| crystal | space group | case | method | remark | result |
|---|---|---|---|---|---|
| rhombohedral Al1 In1 N4 Sc2 | R3̄m | uniaxial ε_[0001] = +2%, ε⊥ = 0 | DFT (PBEsol) | - | energy difference ΔE with respect to the unstrained lattice 5.533 meV per atom; tension-positive uniaxial stress 8.257 GPa |
| Sc2S2Se | Immm | -1% uniaxial strain along [001] | r2SCAN meta-GGA | - | energy difference ΔE with respect to the unstrained lattice 0.576 meV per atom; tension-positive uniaxial stress -0.699 GPa |
| chalcopyrite AgAlSe2 | I-42d | +1% uniaxial strain along [100] | r2SCAN meta-GGA | - | energy difference ΔE with respect to the unstrained lattice 0.278 meV per atom; tension-positive uniaxial stress 0.366 GPa |
| chalcopyrite ZnGeSb₂ | - | +3% biaxial strain parallel to (001), zero out-of-plane strain | DFT (PBEsol) | - | energy difference ΔE with respect to the unstrained lattice 17.25 meV per atom; mean biaxial stress (tension positive) 3.061 GPa |
| wurtz-stannite Ag₂CdSiS₄ | - | +1.6% biaxial strain parallel to (010), zero out-of-plane strain | DFT (PBEsol) | - | energy difference ΔE with respect to the unstrained lattice 4.853 meV per atom; mean biaxial stress (tension positive) 2.192 GPa |
| zinc-blende mercury selenide | F4̄3m | uniaxial ε_[111] = -1.5%, ε⊥ = 0 | MACE-MPA-0 (machine-learned potential) | - | energy difference ΔE with respect to the unstrained lattice 1.467 meV per atom; tension-positive uniaxial stress -1.002 GPa |
| IrN2 | P21/c | -1.2% uniaxial strain along [010] | SevenNet-l3i5 (machine-learned potential) | - | energy difference ΔE with respect to the unstrained lattice 2.174 meV per atom; tension-positive uniaxial stress -6.233 GPa |
| tetragonal ordered CdS₀.₅Se₀.₅ | I4₁/amd | ε_biax = +1.5% in the (001) plane | CHGNet 0.3.0 (machine-learned potential) | - | energy difference ΔE with respect to the unstrained lattice 2.215 meV per atom; mean biaxial stress (tension positive) 0.844 GPa |
| B33 NiTi | Cmcm | -1.5% biaxial strain parallel to (001), zero out-of-plane strain | MACE-MPA-0 (machine-learned potential) | - | energy difference ΔE with respect to the unstrained lattice 5.637 meV per atom; mean biaxial stress (tension positive) -4.466 GPa |
| alpha-SnS | Pnma | +2% biaxial strain in the (100) plane | DFT (PBEsol) | doubtful: it relaxed to a cell whose proportions differ from the given one's by over 8% | energy difference ΔE with respect to the unstrained lattice 4.532 meV per atom; mean biaxial stress (tension positive) 1.622 GPa |
| tetragonal Cu2 Hf1 Mg1 Te4 | I4̄2m | -3% biaxial strain parallel to (001), zero out-of-plane strain | PET-OMAD-S (machine-learned potential) | - | energy difference ΔE with respect to the unstrained lattice 18.29 meV per atom; mean biaxial stress (tension positive) -3.570 GPa |
| WN2 | P-6m2 | -2.4% biaxial strain in the (10-10) plane | WC | - | energy difference ΔE with respect to the unstrained lattice 31.76 meV per atom; mean biaxial stress (tension positive) -22.86 GPa |
| Ba2AlNbO6 | Fm-3m | -1.2% uniaxial strain along [111] | DFT (PBEsol) | - | energy difference ΔE with respect to the unstrained lattice 1.766 meV per atom; tension-positive uniaxial stress -3.792 GPa |
| tetragonal Cs1 F5 Pb2 | I4/mmm | under uniaxial strain of +1.6% in the [100] direction | DFT (PBEsol) | - | energy difference ΔE with respect to the unstrained lattice 1.137 meV per atom; tension-positive uniaxial stress 1.181 GPa |
| β-gallium nitride | - | ε_biax = -2.4% in the (001) plane | rMS-RPBEl | - | energy difference ΔE with respect to the unstrained lattice 10.56 meV per atom; mean biaxial stress (tension positive) -7.427 GPa |
| LaIrH6 | R-3m | -2.4% biaxial strain in the (11-20) plane | vdW-DF3-opt1 | - | energy difference ΔE with respect to the unstrained lattice 5.423 meV per atom; mean biaxial stress (tension positive) -4.048 GPa |